PBE+U run on TiCr2O6 (space group P42/mnm) finished: formation enthalpy = -2.48 eV/atom